Calculated properties

ωB97X-D3(BJ) run on bimolecular gas-phase exchange ScCl3 + BBr3 → ScBrCl2 + BBr2Cl finished: reaction entropy ΔS_r (298 K, 1 bar) = 16.6 J/(mol K), ZPE contribution to the enthalpy of reaction = 0.7 kJ mol⁻¹
PBEsol + Landauer transport run on Ti-for-Al substitution at the Σ7 [-111] (321) symmetrical tilt GB of NiAl (CsCl prototype), 3.26 solute atoms per nm² (remark: the same calculation in r2SCAN missed its lab check on pure metals' clean boundaries; may not be converged) finished: solute-induced increase in specific grain boundary resistance = 0.325 fΩ m², ASR (area-specific resistance) = 1.03 fΩ m², average reflection probability R = 52.1 %, specific Landauer conductance (per unit area) = 0.5035 ×10¹⁵ S/m²
r2SCAN meta-GGA run on monoclinic (P21/c) HfO2 with Sc on 6.25% of the cation sites and V on 6.25% of the cation sites, stress-free, one quasi-random Hf28Sc2V2O64 cell (remark: not checked against measurements) finished: ε_∞ (mean) = 4.80
optB88-vdW//rev-vdW-DF2 run on the reaction Ta(NH2)I5* → Ta(NH)I5* + H* on N-terminated ε-TaN(10-11) (remark: the same calculation in rev-vdW-DF2 missed its lab check; only an estimate, as no saddle converged) finished: reaction barrier measured from the adsorbed reactant = 0.37 eV
r2SCAN+rVV10 run on α-cristobalite SiO2(101) with 4.9 single silanols per nm², band of the Si-O stretch of OH bonded to Si (mixed with the bend of OH bonded to Si; motion of the slab's own bonds; the lower in wavenumber of 2 such; one mode per cell) at the reacting site after the step O-H* + Hf(MeCp)2Me(OMe) → O-Hf(MeCp)Me(OMe)* + MeCpH, 1.6 nm² cell (remark: such values missed their lab check in r2SCAN+rVV10; the product may have lower forms) finished: vibrational frequency in the harmonic approximation = 902 cm⁻¹
optB88-vdW on rev-vdW-DF2 geometries run on bare Pt(111), ordered monolayer of the phosphonic acid C4H11O3P (R-PO(OH)2 → RPO3* + H2, R = butyl), 3.75 molecules per nm², 1 per cell (remark: not checked against measurements; noisy by about 0.05 eV) finished: φ (uncoated substrate) = 6.00 eV
r2SCAN+rVV10 run on (110) surface of silicon with every outermost atom terminated by a single fluorine atom, etch step (*Si)SiF3 + F2(g) → *SiF + SiF4(g) (F2 breaking the last Si-Si back bond; once the site has reacted with 2 F2), 1.25 nm² cell (remark: its k-points omit Γ, so the gap may be too wide; may include the relief of strain in an etched pit) finished: E_HOMO − E_vac of the slab (after the step, any gaseous product desorbed) = -7.06 eV, vacuum-referenced energy of the slab's lowest unoccupied state after reaction and desorption of any volatile product = -5.06 eV
r2SCAN ΔSCF on r2SCAN+rVV10 geometries run on OH-terminated m-ZrO2(-111) (4.5 bridging OH nm⁻²), surface Zr atom (bonded to 6 O; 1.4 Å below the adsorbate-free surface's top heavy atom) beside intact adsorbed EtCOOH, coverage 0.75 per nm² (remark: its lab check passed, but had no case like this; at best metastable, as a reacted form is lower; a bond of the surface opens; less sure for a transition metal in a compound) finished: E_B(Zr 3d5/2) − E_B(substrate Zr 3d5/2) = 0.30 eV, Zr 3d5/2 XPS shift due to initial-state effects, measured from the substrate's own peak = 0.20 eV, final-state term of ΔE_B(Zr 3d5/2) relative to the substrate peak = 0.10 eV
r2SCAN+rVV10 run on amorphous InGaZnO4 with 6.9 OH per nm², band of the bend of OH bonded to Ga (one mode per cell) at the reacting site after the step O-H* + O-AlCl2* → (O)2AlCl* + HCl (earlier: AlCl3 monomer binds at O-H and loses Cl as HCl), 1.2 nm² cell (remark: not checked against measurements; one small patch, and a learned potential made the glass; other bonds also changed, which the equation doesn't show; the product may have lower forms) finished: surface-normal component of the infrared intensity per cell = 0.2 km/mol
LAK on r2SCAN geometries run on a-In–Ga–Zn–O with cation ratio In:Ga:Zn = 3:2:1, O atom (bonded to 2 In, 1 Ga and 1 Zn; 3.77 Å from the defect) at an O vacancy holding two H (charge +2; as one H on metal and a hydroxyl; the missing O was bonded to 2 In and 1 Ga; nearest metals In at 2.0 Å, In at 2.1 Å, Ga at 2.8 Å, Ga at 3.0 Å and Ga at 3.4 Å) (remark: such values missed their lab check; a learned potential made the glass) finished: oxygen-17 quadrupolar coupling C_Q = -2.34 MHz
r2SCAN+rVV10 run on clean (2×2)-reconstructed InN(000-1) with indium adatoms, reaction N2H4(g) → NH2* + NH2* (dissociative adsorption; NH2 goes to the In adatom and NH2 to the N rest atom) at an adatom and the nearest rest atom (bare In and bare N), 1.30 nm² cell finished: length of the newly formed N-In bond in the product = 2.06 Å, r(N-N), bond formed, in the product geometry = 1.48 Å
RPBE run on Ta-doped Σ3 (111)[1-10] coherent twin grain boundary of fcc Ir, 1.3 solute atoms per nm² (remark: the same calculation in r2SCAN missed its lab check) finished: lowest segregation energy E_seg,min with respect to the most stable solute site in bulk Ir (negative if bound) = -0.10 eV
HSE06-D3(BJ)//r2SCAN+rVV10 run on unmodified (001) face of monoclinic-phase WO3, ligand transfer O* + Hacac → O-H* + acac*, which hands acac to a top W atom (originally bonded to 5 O), 1.08 nm² cell (remark: not checked against measurements; its electronic state is in doubt) finished: ΔE_ads before reaction (negative if bound) = -1.18 eV
ωB97M-V//ωB97X-D3(BJ) run on the reactant complex of the gas-phase ligand exchange Nb((CH3)3CN)(N(CH3)2)3 + Al(CH3)2Cl → Nb((CH3)3CN)(N(CH3)2)2Cl + Al(N(CH3)2)(CH3)2, singlet (remark: not checked against measurements) finished: enthalpy relative to the separated reactants at 298 K = -155.1 kJ mol⁻¹
r2SCAN ΔSCF on r2SCAN+rVV10 geometries run on pristine β-Si3N4(0001), O atom (bonded to C; O-C 1.13 Å) of intact adsorbed Mo(CO)6, coverage 0.67 per nm² (remark: not checked against measurements; the surface is metastable, as it has a lower form; at best metastable, as a reacted form is lower) finished: initial-state part of the O 1s shift (relative to O bonded to C in gaseous hexacarbonylmolybdenum) = 0.90 eV
harmonic transition-state theory on optB88-vdW//rev-vdW-DF2 run on NbBr5* scission to NbBr4* + Br* on Si-terminated NbSi2 (10-12) precovered by 6.5 Br nm⁻², 1.53 nm² cell (remark: the same calculation in rev-vdW-DF2 missed its lab check on clean surfaces' barriers; the surface itself rearranges; the barrier may be far too high, as the top wasn't joined to the reactant; any barrier to entering the layer is left out; no saddle, as the path falls straight to the products; may be too fast, as any rise to the separated fragments isn't counted) finished: log10 of the reactive sticking coefficient at 300 °C, neglecting site blocking by the layer = -2.6
rev-vdW-DF2 run on AlH(CH3) on the Al-precovered (14.3 atoms nm⁻²), Al/Co-terminated CoAl(110) surface, 0.91 nm² cell finished: minimum Al(ads)-Al(surf) bond distance = 2.59 Å, minimum bond length from adsorbed-species hydrogen to surface aluminum = 1.70 Å, d_Al–C of the adsorbed species = 1.97 Å, d_C–H of the adsorbed species = 1.10 Å, d_Al–H of the adsorbed species = 1.87 Å
HSE06 hybrid DFT run on ordered Hf0.5Zr0.5O2 [Pc, monoclinic], fluorine-fluorine pair (F(O)–F(O)), polar orthorhombic phase, Hf and Zr in alternate (001) planes, charge +1, spin 1/2, on the O site with 1 Hf and 2 Zr at a mean 2.11 Å and the O site with 2 Hf and 1 Zr at a mean 2.11 Å, about C1 symmetry, nucleus: F with 2 Zr at 2.18 to 2.30 Å, 1 Hf at 2.23 Å and 1 O at 2.47 Å, part of the defect, 2.18 Å from the atom with the most spin (remark: this charge is never the stable one; in a test radical the isotropic part was over 25% off the all-electron value) finished: principal fluorine-19 hyperfine coupling closest to zero = -14.0 MHz, principal value of A(¹⁹F) with the second-largest magnitude = -15.2 MHz, largest-magnitude principal value of the ¹⁹F hyperfine tensor = 26.8 MHz, core-polarisation correction to a_iso(¹⁹F) = -4.90 MHz
r2SCAN meta-GGA run on a-In–Ga–Zn–O with cation ratio In:Ga:Zn = 1:4:1, O atom (neighbours Ga at 1.98 Å (which has 6 O), Ga at 1.99 Å (4 O), In at 2.12 Å (4 O), In at 2.20 Å (5 O); 2.56 Å from the defect) at an O vacancy holding one H (charge 0; as H on metal; the missing O was bonded to 1 In and 2 Ga; nearest metals Ga at 1.7 Å, Ga at 2.1 Å, In at 3.0 Å, Ga at 3.2 Å and Ga at 3.3 Å) (remark: not checked against measurements; a learned potential made the glass; it may ionize in a larger cell; this form is never the stable one in HSE06) finished: A_iso(¹⁷O) = -100 MHz, smallest-magnitude principal value of the ¹⁷O hyperfine tensor = -87.0 MHz, principal ¹⁷O HFCC (middle in magnitude) = -87.0 MHz, largest-magnitude principal value of the ¹⁷O hyperfine tensor = -126 MHz
r2SCAN ΔSCF on r2SCAN+rVV10 geometries run on bare (0001)-oriented titanium surface, surface Ti atom (bonded to 9 Ti, and to O of the adsorbate; level with the adsorbate-free surface's top heavy atom; one of 2 alike) beside the adsorbed product of the step H2O → OH* + H* (H2O dissociates at a bond to H), coverage 0.84 per nm² (remark: its lab check passed, but had no case like this; the product may have lower forms) finished: Ti 2p3/2 core-level binding energy relative to E_F (calibrated against one experimental peak) = 453.81 eV, E_B(Ti 2p3/2) − E_B(substrate Ti 2p3/2) = 0.08 eV, Ti 2p3/2 XPS shift due to initial-state effects, measured from the substrate's own peak = 0.24 eV, final-state term of ΔE_B(Ti 2p3/2) relative to the substrate peak = -0.16 eV
PBE0-D3(BJ) on r2SCAN+rVV10 geometries run on vitreous TiSi2O6, reaction Ti-O + NH3 → Ti-NH2 + H-O of one molecule with one Ti-O bond, mean over 3 typical bonds (remark: barely checked against measurements; a learned potential made the glass; probably about 0.2 eV too low, to judge by coupled cluster on molecules; the search is unsure in glasses with a metal; at some sites the attacked bond doesn't fully break; at some sites a higher saddle may lie on the way) finished: energy of the transition state with respect to the separated reactants (free molecule and glass) = 1.02 eV
HSE06 hybrid DFT run on BN [F-43m], Mg on B's site next to Mg on B's site, charge 0, spin 1, about C2v symmetry, nucleus: B with 4 N at 1.47 to 1.59 Å, 1.47 Å from the atom with the most spin, mean of 2 alike (remark: probably depends on the cell's size; the sign means little, as η is near 1) finished: ¹¹B quadrupolar coupling constant C_Q = 0.46 MHz, EFG asymmetry (V_xx − V_yy)/V_zz = 0.91
LAK on r2SCAN geometries run on amorphous Ga-Zn oxide (Ga:Zn = 1:1), O atom (bonded to 1 Ga and 2 Zn; 1.56 Å from the defect) at interstitial H (charge -1; as a hydroxyl; nearest metals Zn at 2.4 Å, Zn at 2.5 Å, Ga at 2.6 Å, Zn at 2.7 Å and Ga at 2.9 Å) (remark: such values missed their lab check; a learned potential made the glass; metals trap two of the electrons) finished: oxygen-17 quadrupolar coupling C_Q = -2.71 MHz
HSE06 hybrid DFT run on a Ge dangling bond (backed by two Si and one Ge) near the interface of SiO2 on relaxed Si0.5Ge0.5(001), 0.5 Å into the Si0.5Ge0.5 from interface 2, total charge +1, reaction: Ge-H + H on an anion → bare Ge + H2 (remark: one path at one site in one model; this method missed its lab check) finished: activation energy of the forward reaction = 0.64 eV, reverse energy barrier = 0.32 eV, reaction energy = 0.33 eV